1. SiO2(101) (α-cristobalite, single SiOH: 4.9 nm⁻²), surface O atom (bonded to Si, and to Si of the adsorbate; 0.1 Å above the adsorbate-free surface's top heavy atom) beside the adsorbed product of the step O-SiMe2(NMe2)* + H → O-SiMe2* + HNMe2 (earlier: SiMe2(NMe2)2 binds at O-H and loses NMe2 as HNMe2), areal coverage of 0.61 per square nanometer: r²SCAN on r²SCAN+rVV10 geometries (remark: the product may have lower forms) Bader charge of O (ground state) -1.63 e, Bader charge of O (with the core hole, counting its charge) -0.92 e
2. InGaZnO4 quenched into the amorphous state at 270 K ps⁻¹, Zn atom (neighbours O at 1.97, 1.98, 2.07 and 2.10 Å; nearest metal Ga at 2.83 Å; 4.38 Å from the defect) at an O vacancy (charge +1; the missing O was bonded to 1 In, 1 Ga and 2 Zn; nearest metals Ga at 1.6 Å, Zn at 2.1 Å, In at 2.3 Å, Zn at 2.7 Å and Ga at 3.4 Å): r²SCAN (remark: a learned potential made the glass; the structure isn't a minimum in HSE06; this form is never the stable one in HSE06) net s spin on the atom (in its PAW sphere) 0.002 electrons, net p spin on the atom (in its PAW sphere) 0.000 electrons, net d spin on the atom (in its PAW sphere) 0.002 electrons